Computed values

* Si self-diffusion along the Σ11 (113)[1-10] symmetric tilt grain boundary in diamond-cubic Si, with charge 0: DFT (PBEsol) (remark: not checked against measurements; not relaxed in its magnetic state) Si vacancy migration energy along [1$\bar{1}$0] 1.20 eV, Si vacancy migration energy along [33$\bar{2}$] 1.20 eV